{"compound": "amorphous In-Ga oxide (In:Ga = 1:5)", "system": "O atom (neighbours Ga at 1.87 Å (which has 4 O), Ga at 1.87 Å (4 O), Ga at 2.27 Å (5 O); 2.55 Å from the defect) at an O vacancy holding one H (charge 0; as H on metal; the missing O was bonded to 3 Ga; nearest metals Ga at 2.1 Å, Ga at 2.3 Å, Ga at 2.5 Å, Ga at 3.2 Å and In at 3.4 Å)", "method": "LAK on r2SCAN geometries", "remark": "a learned potential made the glass; this form is never the stable one in HSE06", "s-orbital spin population in the atom's PAW sphere [electrons]": 0.009, "l = 1 projected spin population in the atom's PAW augmentation sphere [electrons]": 0.065}
{"compound": "a-In–Ga–Zn–O with cation ratio In:Ga:Zn = 2:3:1", "system": "H atom (neighbours Zn at 1.73 Å (which has 4 O), In at 1.84 Å (5 O); nearest O at 2.42 and 2.50 Å) at an O vacancy with one H 2.3 Å away (charge 0; as H on metal; the missing O was bonded to 2 In and 1 Ga; the metals nearest to the vacant site are Ga at 1.6 Å, In at 1.9 Å, In at 3.3 Å, In at 3.4 Å and Ga at 3.6 Å)", "method": "LAK on r2SCAN geometries", "remark": "a learned potential made the glass; this form is never the stable one in HSE06", "s-orbital spin population in the atom's PAW sphere [electrons]": 0.010}
{"compound": "amorphous Ga-Zn-O with Ga:Zn = 1:1", "system": "Ga atom (neighbours O at 1.86, 1.87 and 2.06 Å; nearest metal Ga at 3.01 Å; 1.84 Å from the defect) with the most spin in its sphere at an O vacancy holding one H (charge 0; as H on metal; the missing O was bonded to 2 Ga and 1 Zn; nearest metals Ga at 1.8 Å, Ga at 1.8 Å, Ga at 3.5 Å, Zn at 3.6 Å and Zn at 3.6 Å)", "method": "HSE06 on r2SCAN geometries", "remark": "a learned potential made the glass; this form is never the stable one in HSE06", "s-orbital spin population in the atom's PAW sphere [electrons]": 0.221, "l = 1 projected spin population in the atom's PAW augmentation sphere [electrons]": 0.110, "spin-up minus spin-down d occupation in the atom's PAW sphere [electrons]": 0.003}
{"compound": "amorphous In-Ga-Zn oxide (In:Ga:Zn = 1:3:6)", "system": "In atom (neighbours O at 2.09, 2.09, 2.16, 2.24, 2.24 and 2.29 Å; nearest metal Ga at 3.02 Å; 4.97 Å from the defect) at an O vacancy with one H 2.3 Å away (charge 0; as H on metal; the missing O was bonded to 1 Ga and 2 Zn; the metals nearest to the vacant site are Ga at 1.7 Å, Zn at 1.8 Å, Zn at 2.2 Å, Zn at 2.6 Å and Ga at 3.2 Å)", "method": "HSE06 on r2SCAN geometries", "remark": "a learned potential made the glass; this form is never the stable one in HSE06", "s-orbital spin population in the atom's PAW sphere [electrons]": 0.003, "l = 1 projected spin population in the atom's PAW augmentation sphere [electrons]": 0.002, "spin-up minus spin-down d occupation in the atom's PAW sphere [electrons]": 0.001}
{"compound": "a-In–Ga–Zn–O with cation ratio In:Ga:Zn = 1:1:2", "system": "Zn atom (neighbours O at 1.90, 1.92 and 2.05 Å; nearest metal Zn at 2.88 Å; 2.09 Å from the defect) at an O vacancy with one H 4.0 Å away (charge 0; as H on metal; the missing O was bonded to 2 In and 2 Zn; the metals nearest to the vacant site are Ga at 1.8 Å, In at 2.0 Å, Zn at 2.1 Å, Zn at 2.8 Å and Zn at 3.3 Å)", "method": "r²SCAN", "remark": "a learned potential made the glass; this form is never the stable one in HSE06", "s-orbital spin population in the atom's PAW sphere [electrons]": 0.007, "l = 1 projected spin population in the atom's PAW augmentation sphere [electrons]": 0.020, "spin-up minus spin-down d occupation in the atom's PAW sphere [electrons]": 0.018}
{"compound": "low-density amorphous InGaZnO4 (5.53 g/cm³)", "system": "Ga atom (neighbours O at 1.82, 1.84, 1.85 and 1.85 Å; nearest metal In at 3.03 Å; 4.74 Å from the defect) at an O vacancy with one H 2.3 Å away (charge 0; as H on metal; the missing O was bonded to 1 Ga and 2 Zn; the metals nearest to the vacant site are Ga at 1.6 Å, Zn at 2.0 Å, Zn at 2.7 Å, Ga at 3.0 Å and Ga at 3.7 Å)", "method": "HSE06 on r2SCAN geometries", "remark": "a learned potential made the glass; the structure isn't a minimum in HSE06; it may ionize in a larger cell; this form is never the stable one in HSE06", "s-orbital spin population in the atom's PAW sphere [electrons]": 0.002, "l = 1 projected spin population in the atom's PAW augmentation sphere [electrons]": 0.002, "spin-up minus spin-down d occupation in the atom's PAW sphere [electrons]": 0.001}
{"compound": "amorphous In-Ga-O with In:Ga = 1:1", "system": "O atom (neighbours Ga at 1.92 Å (which has 5 O), Ga at 1.99 Å (6 O), Ga at 2.11 Å (5 O), In at 2.30 Å (4 O); 3.49 Å from the defect) at an O vacancy holding one H (charge 0; as H on metal; the missing O was bonded to 1 In and 2 Ga; nearest metals Ga at 2.0 Å, Ga at 2.3 Å, In at 2.4 Å, In at 2.7 Å and In at 3.5 Å)", "method": "LAK on r2SCAN geometries", "remark": "a learned potential made the glass; this form is never the stable one in HSE06", "s-orbital spin population in the atom's PAW sphere [electrons]": 0.005, "l = 1 projected spin population in the atom's PAW augmentation sphere [electrons]": 0.064}
{"compound": "amorphous In-Ga oxide (In:Ga = 2:1)", "system": "O atom (neighbours Ga at 1.82 Å (which has 5 O), In at 2.08 Å (5 O), In at 2.27 Å (5 O); 3.35 Å from the defect) at an O vacancy with one H 2.7 Å away (charge 0; as H on metal; the missing O was bonded to 2 In and 2 Ga; the metals nearest to the vacant site are In at 1.9 Å, Ga at 2.1 Å, In at 2.2 Å, Ga at 2.5 Å and Ga at 3.6 Å)", "method": "LAK on r2SCAN geometries", "remark": "a learned potential made the glass; this form is never the stable one in HSE06", "s-orbital spin population in the atom's PAW sphere [electrons]": 0.004, "l = 1 projected spin population in the atom's PAW augmentation sphere [electrons]": 0.037}
{"compound": "a-In–Ga–Zn–O with cation ratio In:Ga:Zn = 4:2:3", "system": "In atom (neighbours O at 2.07, 2.16, 2.19, 2.25 and 2.32 Å; nearest metal Ga at 2.97 Å; 2.25 Å from the defect) at an O vacancy holding one H (charge 0; as H on metal; the missing O was bonded to 2 In and 2 Zn; nearest metals In at 1.9 Å, Zn at 2.2 Å, In at 2.3 Å, Zn at 2.3 Å and In at 3.3 Å)", "method": "LAK on r2SCAN geometries", "remark": "a learned potential made the glass; this form is never the stable one in HSE06", "s-orbital spin population in the atom's PAW sphere [electrons]": 0.034, "l = 1 projected spin population in the atom's PAW augmentation sphere [electrons]": 0.035, "spin-up minus spin-down d occupation in the atom's PAW sphere [electrons]": 0.007}
{"compound": "a-In–Ga–Zn–O with cation ratio In:Ga:Zn = 3:1:1", "system": "In atom (neighbours O at 2.10, 2.15, 2.16, 2.20, 2.25 and 2.32 Å; nearest metal In at 3.14 Å; 4.61 Å from the defect) at an O vacancy holding one H (charge 0; as H on metal; the missing O was bonded to 1 In and 3 Zn; nearest metals Zn at 2.0 Å, Zn at 2.0 Å, In at 2.2 Å, Zn at 2.8 Å and In at 3.0 Å)", "method": "LAK on r2SCAN geometries", "remark": "a learned potential made the glass; it may ionize in a larger cell; this form is never the stable one in HSE06", "s-orbital spin population in the atom's PAW sphere [electrons]": 0.003, "l = 1 projected spin population in the atom's PAW augmentation sphere [electrons]": 0.002, "spin-up minus spin-down d occupation in the atom's PAW sphere [electrons]": 0.002}
{"compound": "a-In–Ga–Zn–O with cation ratio In:Ga:Zn = 1:3:2", "system": "O atom (neighbours Zn at 1.86 Å (which has 2 O), Ga at 1.87 Å (5 O), Zn at 1.97 Å (4 O); 1.79 Å from the defect) at an O vacancy with one H 3.9 Å away (charge 0; as H on metal; the missing O was bonded to 2 Ga and 1 Zn; the metals nearest to the vacant site are Zn at 1.4 Å, Ga at 1.9 Å, Ga at 2.3 Å, Zn at 3.1 Å and Zn at 3.7 Å)", "method": "r²SCAN", "remark": "a learned potential made the glass; this form is never the stable one in HSE06", "s-orbital spin population in the atom's PAW sphere [electrons]": 0.004, "l = 1 projected spin population in the atom's PAW augmentation sphere [electrons]": 0.070}
{"compound": "a-In–Ga–Zn–O with cation ratio In:Ga:Zn = 1:1:4", "system": "In atom (neighbours O at 2.17, 2.19, 2.22, 2.22, 2.35 and 2.54 Å; H at 2.13 Å; nearest metal Zn at 3.09 Å; 2.12 Å from the defect) at an O vacancy with one H 2.3 Å away (charge 0; as H on metal; the missing O was bonded to 1 In and 3 Zn; the metals nearest to the vacant site are Zn at 1.7 Å, Zn at 1.8 Å, Zn at 1.8 Å, In at 2.3 Å and Ga at 3.6 Å)", "method": "HSE06 on r2SCAN geometries", "remark": "a learned potential made the glass; it may ionize in a larger cell; this form is never the stable one in HSE06", "s-orbital spin population in the atom's PAW sphere [electrons]": 0.004, "l = 1 projected spin population in the atom's PAW augmentation sphere [electrons]": 0.007, "spin-up minus spin-down d occupation in the atom's PAW sphere [electrons]": 0.003}